Computed values

Compound; Symmetry; System; Theory; Remark; Result
(11-20)-oriented rhombohedral ZrTiC surface; R3m, #160; 8.0 Å film; DFT-PBEsol; -; electronic DOS in a window of about ±0.2 eV centered on the Fermi energy 0.922 states/eV per atom
1T-VTe2; -; 2D sheet, 1 layer; rev-vdW-DF2; -; "electronic DOS in a window of about ±0.2 eV centered on the Fermi energy 0.644 states/eV per atom; spin polarization around the Fermi energy -18.70 %; highest spin magnetic moment among all atomic sites 0.734 μB"
(0001)-oriented dhcp Co surface; -; 9.9 Å film; DFT (LDA); -; "electronic DOS in a window of about ±0.2 eV centered on the Fermi energy 1.002 states/eV per atom; spin polarization around the Fermi energy -59.10 %; highest spin magnetic moment among all atomic sites 1.661 μB"
(10-10)-oriented rhombohedral Ti3Nb3Bi2 surface; R32, #155; 6.5 Å film; DFT (r2SCAN); -; electronic DOS in a window of about ±0.2 eV centered on the Fermi energy 0.814 states/eV per atom
PdAl2; -; (111) slab, about 14 Å thick; DFT-PBE; doubtful; electronic DOS in a window of about ±0.2 eV centered on the Fermi energy 0.410 states/eV per atom
monoclinic ZrMo3Se3Te5; Pm, #6; 2D sheet, 2 layers; PBE+D3(BJ); -; electronic DOS in a window of about ±0.2 eV centered on the Fermi energy 0.441 states/eV per atom
trigonal SnSTe; P3m1, #156; -; DFT (r2SCAN); -; electronic DOS in a window of about ±0.2 eV centered on the Fermi energy 0.226 states/eV per atom
Ta; -; (111) slab, about 13 Å thick, with Au for the outermost Ta; DFT (r2SCAN); -; electronic DOS in a window of about ±0.2 eV centered on the Fermi energy 1.173 states/eV per atom
WGeSi; -; (110) slab, about 9 Å thick; DFT-PBE; -; electronic DOS in a window of about ±0.2 eV centered on the Fermi energy 0.617 states/eV per atom
InGaSbBi; R3m; -; PBE+D3(BJ); -; electronic DOS in a window of about ±0.2 eV centered on the Fermi energy 0.092 states/eV per atom
NbNiAl2; I-4m2; (100) surface, 7.6 Å film; DFT-PBE; -; electronic DOS in a window of about ±0.2 eV centered on the Fermi energy 0.907 states/eV per atom
(0001)-oriented rhombohedral Sb surface; R-3m, #166; 14.7 Å film; DFT-PBE; -; electronic DOS in a window of about ±0.2 eV centered on the Fermi energy 0.117 states/eV per atom
trigonal BaSrZnAs2; P3m1, #156; -; DFT (LDA); doubtful; electronic DOS in a window of about ±0.2 eV centered on the Fermi energy 0.127 states/eV per atom
(110)-oriented tetragonal Ni2Cu3 surface; I4/mmm, #139; 5.3 Å film; DFT (r2SCAN); -; "electronic DOS in a window of about ±0.2 eV centered on the Fermi energy 0.814 states/eV per atom; spin polarization around the Fermi energy -61.40 %; highest spin magnetic moment among all atomic sites 0.512 μB"
(001)-oriented monoclinic KFeSe2 surface; C2/c, #15; 10.4 Å film; DFT (LDA); not the ground state; "electronic DOS in a window of about ±0.2 eV centered on the Fermi energy 0.732 states/eV per atom; spin polarization around the Fermi energy -37.47 %; highest spin magnetic moment among all atomic sites 2.328 μB"
monoclinic TiSn2Se6; C2/m, #12; -; PBE+D3(BJ); -; electronic DOS in a window of about ±0.2 eV centered on the Fermi energy 0.262 states/eV per atom
TiFeSb; -; (110) film, about 8 Å thick; DFT-PBEsol; -; "electronic DOS in a window of about ±0.2 eV centered on the Fermi energy 0.818 states/eV per atom; spin polarization around the Fermi energy -27.29 %; highest spin magnetic moment among all atomic sites 1.668 μB"
(100)-oriented orthorhombic Ru2CoAl3 surface; Cmmm, #65; 6.2 Å film; DFT-PBEsol; -; electronic DOS in a window of about ±0.2 eV centered on the Fermi energy 1.026 states/eV per atom
(10-10)-oriented Fe2P-type Pt2Ge surface; -; 11.8 Å film; DFT (r2SCAN); -; electronic DOS in a window of about ±0.2 eV centered on the Fermi energy 0.299 states/eV per atom
CeCu2SiGe; I4mm; (100) surface, 4.1 Å film; DFT-PBE; doubtful; electronic DOS in a window of about ±0.2 eV centered on the Fermi energy 1.423 states/eV per atom
In; -; (110) film, about 15 Å thick; DFT-PBEsol; -; electronic DOS in a window of about ±0.2 eV centered on the Fermi energy 0.443 states/eV per atom
PbGe; R-3m; (11-20) surface, 5.1 Å film; DFT (LDA); doubtful; electronic DOS in a window of about ±0.2 eV centered on the Fermi energy 0.482 states/eV per atom
orthorhombic ordered Zr0.5Ti0.5Si; Pmn2_1, #31; -; PW91; -; electronic DOS in a window of about ±0.2 eV centered on the Fermi energy 0.301 states/eV per atom
(010)-oriented orthorhombic VCoSi surface; Pnma, #62; 7.1 Å film; DFT (r2SCAN); -; electronic DOS in a window of about ±0.2 eV centered on the Fermi energy 1.165 states/eV per atom